Calculated properties

formula	case	method	remark	result
isolated slab with 6 metal-atom layers built from bulk P42/nmc Hf0.5Zr0.5O2 in the (101) orientation	indexed on a 3.6 × 3.6 × 5.2 Å cell, Hf and Zr in alternate planes, with 2 H2O taken up on each face, doped with 2 Y for Hf and 1 O vacancy per 45 Å² cell, dopants in the second cation layer at the face with the higher vacuum level before doping	one-shot HSE06 on r²SCAN+rVV10 orbitals and geometries	not checked against measurements; sensitive to the arrangement of H; the k-mesh can miss a band edge	ionisation energy at the face with the higher vacuum level before doping 7.59 eV; IP (face with the lower vacuum level prior to doping) 6.86 eV; EA on the side with the higher vacuum level before dopant incorporation 2.27 eV; EA on the side with the lower vacuum level before dopant incorporation 1.54 eV; computed bandgap energy (counting any surface states) 5.32 eV
free-standing (100) slab of nonpolar orthorhombic (Pbcn) Hf0.5Zr0.5O2 with 6 cation layers	indexed on a 4.9 × 5.7 × 5.2 Å cell, Hf and Zr in alternate planes, at -3% biaxial strain, bare	one-shot HSE06 on r²SCAN+rVV10 orbitals and geometries	this method missed its lab check; it may have no barrier to the lower form; only metastable; the k-mesh can miss a band edge	ionisation energy from the bulk band edge (face with the higher vacuum level) 8.80 eV; ionisation energy I from bulk Ev at the face with lower E_vac 8.55 eV
isolated slab with 4 metal-atom layers built from bulk P42/nmc ZrO2 in the (001) orientation	indexed on a 3.6 × 3.6 × 5.2 Å cell, with 2 H2O taken up on each face per 26 Å² cell	one-shot HSE06 on r²SCAN+rVV10 orbitals and geometries	not checked against measurements; it may have no barrier to the lower form; sensitive to the arrangement of H; only metastable; the k-mesh can miss a band edge	mean IE of the two faces 6.06 eV; χ (mean of both faces) 0.49 eV
unsupported (0001) nanosheet of 2 cation layers taken from the wurtzite polymorph of AlN (P6_3mc)	2×2 cell, with 3 × (F⁻ added on the positive face and H⁺ added on the negative face) per 33 Å² cell	r²SCAN+rVV10	the same calculation in HSE06 missed its lab check; sensitive to the arrangement of H; the k-mesh can miss a band edge	E_vac − E_VBM(bulk) at the positive polar surface 7.54 eV
free-standing SnO2(110) thin film (rutile, P42/mnm, 4 cation layers)	2×1 cell, with 1 × (3 O replaced by 2 N) on each face per 43 Å² cell	r²SCAN+rVV10	the same calculation in HSE06 missed its lab check; the k-mesh can miss a band edge	mean bulk-based ionization potential (IP) of the top and bottom surfaces 7.79 eV
freestanding HfO2 membrane with (100) faces and 6 cation layers, derived from the polar oIII polymorph (Pca2_1)	polar axis c, with 1 × (3 O replaced by 2 N) on each face per 25 Å² cell	one-shot HSE06 on r²SCAN+rVV10 orbitals and geometries	not checked against measurements; the k-mesh can miss a band edge	mean IE of the two faces 7.60 eV; χ (mean of both faces) 3.07 eV
freestanding TiO2 thin film with (001) surfaces and 6 cation layers derived from the orthorhombic α-PbO2-type structure (Pbcn)	indexed on a 4.5 × 5.5 × 4.9 Å cell, 2×1 cell, with 3 H2O taken up on each face per 50 Å² cell	r²SCAN+rVV10	the same calculation in HSE06 missed its lab check; sensitive to the arrangement of H; the k-mesh can miss a band edge	mean bulk-based ionization potential (IP) of the top and bottom surfaces 6.59 eV
freestanding HfO2 membrane with (111) faces and 6 cation layers, derived from the polar oIII polymorph (Pca2_1)	polar axis c, with 1 × (OH⁻ added on the positive face and H⁺ added on the negative face), doped with 2 Y for Hf and 1 O vacancy per 45 Å² cell, dopants in the outermost cation layer at the polarization's positive face	one-shot HSE06 on r²SCAN+rVV10 orbitals and geometries	not checked against measurements; includes a lasting rearrangement of the host; sensitive to the arrangement of H; the k-mesh can miss a band edge	surface ionization energy at the positive end of the polarization 6.69 eV; ionization energy of the negative polar surface 7.05 eV; electron affinity of the positive polar surface 0.89 eV; electron affinity χ of the negatively poled surface 1.25 eV; computed bandgap energy (counting any surface states) 5.80 eV
isolated slab with 6 metal-atom layers built from bulk P42/nmc ZrO2 in the (101) orientation	indexed on a 3.6 × 3.6 × 5.2 Å cell, bare, doped with 1 Be for Zr and 1 O vacancy per 45 Å² cell, dopants in the outermost cation layer	one-shot HSE06 on r²SCAN+rVV10 orbitals and geometries	not checked against measurements; the k-mesh can miss a band edge	E_vac − E_VBM at the surface closest to the dopants 7.28 eV; ionization energy (IE) on the side opposite the dopants 7.37 eV; surface electron affinity on the side of the slab closer to the dopants 2.31 eV; electron affinity of the far surface 2.40 eV; computed bandgap energy (counting any surface states) 4.97 eV
unsupported (11-20)-oriented slab of 8 cation layers from the P-3m1 hexagonal polymorph of La2O3	indexed on a 3.9 × 3.9 × 6.1 Å cell, with 2 HF taken up on each face per 41 Å² cell	one-shot HSE06 on r²SCAN+rVV10 orbitals and geometries	not checked against measurements; sensitive to the arrangement of H; the k-mesh can miss a band edge	mean IE of the two faces 5.92 eV; χ (mean of both faces) 0.77 eV; computed bandgap energy (counting any surface states) 5.15 eV
substrate-free Hf0.5Zr0.5O2 film 6 cation layers thick, cut parallel to the (-111) plane of the monoclinic P21/c crystal	Hf and Zr in alternate planes, 2×1 cell, bare, doped with 2 La for Hf and 1 O vacancy per 88 Å² cell, dopants in the middle layers	one-shot HSE06 on r²SCAN+rVV10 orbitals and geometries	not checked against measurements; the k-mesh can miss a band edge	ionization potential (IP) at the face with the higher vacuum level 7.64 eV; lower of the two faces' vacuum levels minus the valence band edge energy 7.31 eV; depth of the conduction band minimum below the higher of the two surface vacuum levels 2.63 eV; lower-vacuum-level-side electron affinity 2.30 eV; computed bandgap energy (counting any surface states) 5.01 eV
unsupported (0001) nanosheet of 7 cation layers taken from the wurtzite polymorph of AlN (P6_3mc)	2×2 cell, with 3 × (OH⁻ added on the positive face and H⁺ added on the negative face), doped with 1 Lu for Al per 33 Å² cell, dopants in the outermost cation layer at the polarization's negative face	one-shot HSE06 on r²SCAN+rVV10 orbitals and geometries	not checked against measurements; sensitive to the arrangement of H; the k-mesh can miss a band edge; 4f levels left out	surface ionization energy at the positive end of the polarization 6.02 eV; ionization energy of the negative polar surface 4.46 eV; electron affinity of the positive polar surface 2.44 eV; electron affinity χ of the negatively poled surface 0.87 eV; computed bandgap energy (counting any surface states) 3.59 eV